Relaxed structures from a DFT study of an ordered monolayer of the alcohol C10H5F17O (R-OH → RO* + H*, R = 1H,1H,2H,2H-perfluorodecyl, H* on a surface anion) on bare rutile TiO2(110)

They can include metastable forms, forms that only their symmetry keeps from distorting, and reference structures, such as a clean host or a free molecule. Many lattices were held, and may come from another functional. Learned potentials proposed many of the starting structures, and made any amorphous part.

A slab (20 C, 34 F, 20 H, 67 O and 30 Ti atoms), relaxed in rev-vdW-DF2 with the first 45 atoms held:
171
Lattice="3.3121 10.4601 0 -8.5913 1.7433 0 0 0 42" pbc="T T F"
H -7.898 2.247 1
H -5.517 3.991 1
H -3.136 5.734 1
H -0.756 7.477 1
H 1.625 9.221 1
H -4.771 1.511 1.433
O -6.107 3.325 1.391
H -2.391 3.255 1.433
H -0.01 4.998 1.433
O -3.727 5.068 1.391
O -1.346 6.812 1.391
H -6.221 8.485 1.433
O 1.035 8.555 1.391
H -3.84 10.228 1.433
O -5.176 12.042 1.391
O -4.296 0.872 2.001
O -1.915 2.615 2.001
O 0.466 4.358 2.001
O -5.745 7.845 2.001
O -3.364 9.588 2.001
Ti 0 0 3.27
O -6.651 1.591 3.27
Ti -3.105 1.743 3.27
O 0.441 1.895 3.27
O -4.271 3.335 3.27
Ti -6.211 3.487 3.27
Ti -0.725 3.487 3.27
O -1.89 5.078 3.27
Ti -3.83 5.23 3.27
Ti 1.656 5.23 3.27
O -5.77 5.382 3.27
O 0.491 6.821 3.27
Ti -1.449 6.973 3.27
O -3.389 7.125 3.27
Ti -4.555 8.717 3.27
Ti 0.931 8.717 3.27
O -1.008 8.869 3.27
O -5.72 10.308 3.27
Ti -2.174 10.46 3.27
O 1.372 10.612 3.27
O -4.296 0.872 4.538
O -1.915 2.615 4.538
O 0.466 4.358 4.538
O -5.745 7.845 4.538
O -3.364 9.588 4.538
O -6.182 3.477 5.31
O -3.825 5.205 5.29
O -1.406 6.98 5.293
O 0.945 8.702 5.315
O -5.255 12.191 5.311
Ti -2.615 6.098 6.352
Ti -7.357 2.631 6.52
O -3.789 7.675 6.54
Ti 2.12 9.555 6.511
O -2.334 0.714 6.565
O 0.043 2.456 6.556
Ti -1.904 2.598 6.636
O -3.836 2.762 6.584
Ti -5.069 4.299 6.621
Ti 0.461 4.361 6.586
O -1.459 4.51 6.551
O -6.166 5.939 6.554
O 0.918 6.247 6.569
Ti -5.713 7.825 6.582
Ti -0.165 7.892 6.648
O -1.41 9.423 6.571
Ti -3.34 9.584 6.639
O -5.287 9.731 6.571
O -2.914 11.471 6.584
Ti -0.966 11.32 6.691
O -8.583 1.746 7.838
O -3.781 5.232 7.83
O -6.196 3.478 7.869
O -1.46 6.962 7.854
O 0.955 8.72 7.878
O -5.718 7.818 8.549
O -1.892 2.618 8.57
O 0.457 4.365 8.553
O -3.339 9.544 8.572
O -0.962 11.31 8.59
Ti -3.821 5.221 9.613
Ti -1.418 6.961 9.647
Ti -5.26 12.186 9.621
Ti -6.918 6.953 9.708
O -5.716 5.409 9.891
O 0.471 6.779 9.937
O -5.682 10.324 9.943
O -6.681 1.58 9.965
Ti -3.124 1.714 10.018
O 0.433 1.85 9.98
O -4.244 3.382 9.983
Ti -0.821 3.419 9.977
O -1.889 5.101 10.009
O -3.37 7.078 10.003
Ti -4.435 8.757 9.957
O -1.001 8.798 10.04
O 1.431 10.589 10.011
Ti -6.214 3.472 10.137
Ti -2.136 10.46 10.053
Ti 0.965 8.703 10.191
O -1.911 2.6 11.143
O -3.373 9.597 11.137
O -4.282 0.876 11.162
O 0.531 4.317 11.167
O -5.784 7.849 11.167
H 0.962 3.728 11.821
H -6.309 8.411 11.775
O -6.143 3.6 11.941
O 1.157 8.588 11.996
H -4.572 5.747 12.147
H -1.298 0.647 12.474
H -4.23 3.267 12.651
H -5.485 10.543 12.66
C -5.156 3.794 12.943
F -3.074 7.502 12.97
C 2.071 8.985 13.01
C -4.913 5.299 13.092
H -5.855 5.806 13.351
C 1.88 10.466 13.361
F -0.151 2.698 13.697
H 0.86 10.638 13.735
H -5.528 3.359 13.884
F -2.704 4.984 13.934
H 1.887 8.357 13.901
F -7.732 1.969 13.962
C -3.901 5.638 14.16
C -3.584 7.167 14.194
C -0.432 0.446 14.41
F -4.775 7.835 14.359
F -2.7 9.894 14.396
C -0.558 1.958 14.783
F -1.302 7.381 14.817
F -1.878 2.224 15.015
F 1.318 4.426 15.227
C -2.559 7.664 15.275
F -4.364 5.238 15.396
C -2.67 9.205 15.576
F 2.733 10.177 15.577
F -0.338 9.679 15.71
F -4.705 1.609 15.807
F -0.808 4.564 15.845
F -7.061 3.658 15.946
C 0.269 2.435 16.028
C 0.391 3.997 16.143
F -3.84 9.409 16.244
F -2.756 6.993 16.446
C -1.491 9.771 16.441
F 0.764 6.714 16.668
C -1.642 11.274 16.894
F -5.841 7.57 17.12
F -0.328 1.968 17.162
F -3.202 3.344 17.278
F -2.907 11.523 17.33
C 1.46 5.932 17.549
C 0.829 4.495 17.568
F -1.367 8.996 17.559
F -2.732 0.685 17.785
F 2.266 8.683 17.964
C -3.969 1.195 18.055
F -6.841 5.375 18.082
C -3.805 2.728 18.314
F -0.272 4.502 18.376
F -5.011 3.3 18.528
C 1.454 6.646 18.942
C 2.424 7.871 19.035
F -4.881 9.209 19.095
F 0.193 7.092 19.202
F -1.12 11.102 19.213
F -3.039 2.895 19.417
F 1.819 5.752 19.908
F 2.14 8.57 20.156
